Computed values

Crystal & Symmetry & System & Functional & Remark & Fermi velocity averaged over the Fermi surface [×10⁵ m/s] \\
\hline
cubic Laves phase SrPd2 & Fd-3m & r2SCAN structure & HSE06 & - & 6.02 \\
D022 NbPd$_3$ & - & r²SCAN geometry & LAK & - & 5.64 \\
Ti-Ir compound TiIr & P4/mmm & r²SCAN geometry & r²SCAN & the lattice has imaginary phonons at 295 K in one or more functionals & 5.34 \\
Ba-Ga compound BaGa$_4$ & I4/mmm & r²SCAN geometry & r2SCAN with spin–orbit coupling & - & 8.98 \\